formula; symmetry; case; theory; remark; E_vac − E_CBM [eV]; lab value
ZrSSe; P3m1; sheet, 2 layers; HSE06@PBE; doubtful; 4.76; -
ordered Ge0.5Si0.5O2; No. 20; (110) slab, 10.2-Å-thick slab; DFT (PBE); -; 4.41; -
2H-gallium(III) antimonide; -; (10-10) slab, 11.2-Å-thick slab; DFT (PBEsol); -; 4.11; GaSb (F-43m): electron affinity 4.1 eV
CdSSeZn; No. 156; (11-20) slab, 8.2-Å-thick slab; DFT (PBE); -; 4.09; -
wurtzite magnesium telluride; -; (10-10) slab, 16.0-Å-thick slab; DFT-LDA; -; 3.97; -
corundum-type In2O3; R-3c; (0001) surface, 14.6 Å film; DFT (r2SCAN); -; 4.85; In2O3 (Ia-3): electron affinity 4.45 eV
InGaNAs; R3m; (11-20) surface, 3.6 Å film; DFT-LDA; -; 4.11; -
Ge3H; -; sheet; DFT (PBEsol); -; 4.03; -